Simulation summary

RuO2 (P42/mnm), bound C–vacancy pair, with the vacancy on the Ru site,, C–O coordination number 3, E_f(V_Ru) included, reference states: diamond and elemental Ru by RPBE on rescaled r2SCAN geometries (remark: not checked against measurements; run without spin, though r2SCAN would give the crystal moments) → E_sol (no ZPE) 1.34 eV
Re (P63/mmc), Os migration by the vacancy mechanism, on Re's site, paired with a vacancy of Re by r²SCAN (remark: this method missed its lab check on differences between solutes) → Q with thermal equilibrium vacancies 5.48 eV, extrinsic diffusion activation energy (fixed vacancy concentration) 2.23 eV
a-In-Ga-O (cation ratio In:Ga = 2:1), O atom (bonded to 1 In and 3 Ga; 3.63 Å from the defect) at an O vacancy (charge 0; the missing O was bonded to 1 In and 2 Ga; nearest metals In at 1.8 Å, Ga at 1.8 Å, Ga at 2.7 Å, Ga at 3.0 Å and In at 3.6 Å) by LAK on r2SCAN geometries (remark: such values missed their lab check; a learned potential made the glass; the structure isn't a minimum in HSE06; it may ionize in a larger cell) → ¹⁷O quadrupole coupling C_Q (eQV_zz/h) 3.95 MHz
the gas-phase dissociative electron attachment e⁻ + Ni(vtms)(CO)3 → Ni(vtms)(CO)2⁻ + CO, vtms: vinyltrimethylsilane by ωB97M-V//ωB97X-D3(BJ) (remark: not checked against measurements; the double hybrid and the other functionals disagree) → thermochemical threshold at 0 K 0.18 eV
a shorted capacitor of polar (Pca21) ZrO2 (001) between Hf(0001) electrodes, 8 cation planes thick, hcp Hf strained to fit the film, abrupt single-domain model, polarization counted from cubic fluorite by r2SCAN+rVV10 (remark: the same calculation in HSE06 missed its lab check) → electron barrier Φe at the interface with negative bound polarization charge 0.68 eV, electron barrier height for polarization directed toward the interface 0.53 eV, hole barrier height for polarization directed away from the interface 3.71 eV, hole barrier Φh at the interface with positive bound polarization charge 3.86 eV
Ge(GeH3)2(OH)-GeH3 as a germanium cluster model, Ge-Ge bond oxidized by CH3CO3H(aq) with HF(aq), 3 extra explicit H2O, preassociated etchant at 1 mol/L, multistep oxidation by ωB97M-V/SMD//B3LYP-D4 (remark: this method missed its lab check) → relative electronic energy of the pre-reactive complex (separated reactants set to zero) -48.5 kJ mol⁻¹, electronic energy ΔE of the addition intermediate referenced to the free reactants -41.6 kJ mol⁻¹, ΔE_elec of the product complex vs. separated reactants -424.9 kJ mol⁻¹
RhF6(g) + 2 NH3(g) → Rh(s) + N2(g) + 6 HF(g) by CCSD(T) with measured sublimation enthalpies → ΔrH(298 K) -9.75 eV
Si–N bond-breaking reaction between OH⁻ and a cluster mimicking silicon nitride (Si(NH2)3-NH2) under aqueous conditions, 2 additional explicit H₂O, etchant at 1 mol L⁻¹, associative reaction path by ωB97M-V/SMD//B3LYP-D4 (remark: this method missed its lab check; in ωB97M-V/SMD it lies below a neighboring minimum, so is no barrier from that side) → G(TS2) − G(separated reactants) for H transfer at 25 °C 40.6 kJ mol⁻¹
As_S-doped HfS2 (P-3m1) at 5.56% site fraction, 1.7×10²¹ As/cm³, layered bulk crystal, periodic neutral dopants, pristine r2SCAN+rVV10 cell, no SOC by r2SCAN on r2SCAN+rVV10 geometries (remark: not checked against measurements; its carriers are neither clearly free nor bound; the valence band edge is ill-defined) → calculated ⟨E⟩ − Ev of the impurity band in the bandgap 0.22 eV, calculated lower edge of the impurity band (IB) in the bandgap relative to EV -0.03 eV, calculated top of the impurity band in the band gap, measured from the valence band maximum 0.54 eV, occupied fraction of the impurity-derived gap states 63 %, fraction of the in-gap impurity band localized on As 29 %, total projected weight of the in-gap impurity states on As's neighbors 17 %
freestanding (100)-oriented Hf0.5Zr0.5O2 thin film 4 cation layers thick, cut from the ferroelectric orthorhombic Pca2_1 phase, polar c axis, layer-by-layer Hf/Zr ordering, 2 adsorbed H2O per face per 26 Å² surface unit cell by r2SCAN+rVV10 (remark: not checked against measurements) → relative change in interlayer spacing from the bulk value for cation layers 1 and 2 (layer 1 at the positive face of the polarisation) 1.0 %, relative change in interlayer spacing from the bulk value for cation layers 2 and 3 (layer 1 at the positive face of the polarisation) 0.4 %
monoclinic HfO2 (P21/c), oxygen vacancy neighboring interstitial hydrogen, O site, CN = 3 (Hf), d_avg = 2.08 Å, M = 1 μB (q = +2), 0 μB (q = +1), metastable at q = +1 by HSE (remark: one charge is never the lowest (negative U); the pair isn't bound at some charges; the host also self-traps holes; such values missed their lab check) → full width at half maximum of the emission band at 0 K for hole capture at charge +1 0.49 eV
fluorine at a coherent Σ3 (111)[1-10] twin boundary in face-centered cubic iridium, dopant on Ir site, 5.21 dopant atoms/nm² by LAK + Landauer transport (remark: the same calculation in r2SCAN missed its lab check on pure metals' clean boundaries; may not be converged) → solute-induced increase in specific grain boundary resistance 0.632 fΩ m², resistance–area product (RA) 0.731 fΩ m², average electron reflection coefficient 57.6 %, area-normalised Landauer conductance, G/A 0.7871 ×10¹⁵ S/m²